1. FK₃O₄Se [I4/mcm], antisite fluorine on the oxygen sublattice (FO): r2SCAN with HSE06 band edges (+/0) CTL above the VBM 2.61 eV, (+/0) CTL below the CBM 3.60 eV, (0/−) CTL above the VBM 3.16 eV, (0/−) CTL below the CBM 3.05 eV
2. RbSb₂ [C2/m], hole trapped by its own lattice distortion: r2SCAN+rVV10 (remark: no self-trapped carrier was found) stabilisation energy of the self-trapped state 0.00 eV
3. Zn2SnO4 [Cmmm], (111) surface, ending in 2 O over Zn, from the bulk band edges: r²SCAN conduction band minimum below the vacuum level 5.11 eV [experimental value: Zn2SnO4 (Fd-3m): electron affinity 4.33 eV]
4. CdCsO₉P₃ [Pnma], barium-for-cesium substitution (BaCs): r2SCAN with HSE06 band edges number of unpaired electrons (q = +1) 0.00, number of unpaired electrons (q = 0) 1, number of unpaired electrons (q = -1) 0.00
5. ordered BaSe₀.₅S₀.₅ [R-3m], sulfur vacancy defect (VS), in the growth environment that most promotes this defect: r2SCAN+rVV10 with HSE06 band edges (remark: further charges may be stable) formation energy (EF = Eg/2) -0.92 eV
6. Cl₂I₄In₂Zr [C2/m]: r2SCAN+rVV10 computed Eg^dir (with SOC) 2.02 eV
7. BaPtSr₃ [I4mm]: r2SCAN+rVV10 bulk interlayer spacing 6.32 Å, minimum interatomic separation between neighbouring layers 4.29 Å
8. Ba2MgMoO6 [Fm-3m], neutral Mo vacancy, Mo-rich: r²SCAN formation energy before geometry optimization 18.30 eV, change in total magnetic moment 2 μ_B
9. Bi₃InSe₈Sn₂ [C2/m], (100)-oriented surface, top layer Sn, then 2 Se, from the bulk band edges: r2SCAN+rVV10 conduction band minimum below the vacuum level 4.19 eV
10. Li₃O₆SbZn₂ [C2/m], antisite antimony on the zinc sublattice (SbZn): r2SCAN with HSE06 band edges (remark: further charges may be stable) ZPL for capture of a valence-band hole (initial charge state +1) 2.61 eV, Franck–Condon shift for hole capture at charge +1 1.27 eV, average phonon energy for hole capture in charge state +1 64 meV, lower limit of the Huang-Rhys parameter for hole capture at q = +1 19.9, classical activation energy for non-radiative capture of a hole by the defect with charge +1 0.35 eV, emission maximum assuming radiative hole capture by a center of charge +1 1.34 eV
11. PdPtSr [Imma], (001)-oriented surface, top layer a half-occupied layer of Pd, then Sr: r²SCAN outward shift δz of outer Pd atoms with respect to mid-slab -0.21 Å
12. FSbSe₂Sr [P4/nmm]: r2SCAN+rVV10 geometric thickness of one layer (without vdW radii) 11.21 Å, relaxation strain of the exfoliated layer -0.3 %, bulk interlayer spacing 14.32 Å, minimum interatomic separation between neighbouring layers 3.49 Å